Simulation summary

crystal, symmetry, case, functional, remark, result
ordered RbLiZn0.5Cd0.5Se2, "C222, No. 21", lattice fixed to that of Rb2Li2MgZnSe4, r²SCAN, without LO-TO splitting, highest-frequency Γ mode without LO–TO splitting 376 cm-1
Mg5Hf, "P2/m, No. 10", -, r²SCAN, -, mass density 3.790 g/cm³; average nearest-neighbor distance 3.046 Å; average distance from Hf to its 12 nearest neighbors 3.140 Å
barium aluminum tantalate (Ba2AlTaO6), "Fm-3m, No. 225", -, r2SCAN+rVV10, -, electron effective mass m* 0.90 m_e
PbZnF6, "R-3, No. 148", under uniaxial strain of +2% in the [1-100] direction, MACE-MPA-0 (machine-learned potential), without LO-TO splitting, highest-frequency Γ mode without LO–TO splitting 499 cm-1
Co2ZrP2, "P-3m1, No. 164", at p = 3 GPa, r²SCAN, -, density of states within about 0.2 eV of the Fermi energy 0.800 states/eV per atom
NbAs, I41md, +3.6% shear strain between [100] and [001], LDA, -, E_strain 5.794 meV/atom; shear stress σs 3.339 GPa
SnIn2CdN4, "I-42m, No. 121", -, HSE06, -, electron effective mass m* 0.06 m_e
Al2SiTe, "I-42d, No. 122", -, PBEsol, -, calculated electronic band gap 0.91 eV